At the r²SCAN level, Ca3Ni4Ga7 in C2/m shows a nearest neighbours (Ni–Ga) of 2.40 Å and a nearest neighbours (Ca–Ni) of 2.90 Å.
According to r²SCAN, SrRhGe2Si in I4mm has a nearest neighbours (Rh–Si) of 2.34 Å, a nearest neighbours (Rh–Ge) of 2.48 Å and a nearest neighbours (Sr–Si) of 3.26 Å.
At the r²SCAN+rVV10 level, RbInS2 in I4/mcm shows a nearest neighbours (In–S) of 2.50 Å and a nearest neighbours (Rb–Rb) of 3.38 Å.
At the r²SCAN level, Mn2NbGa in Fm-3m shows a nearest neighbours (Mn–Ga) of 2.69 Å and a nearest neighbours (Mn–Nb) of 2.69 Å.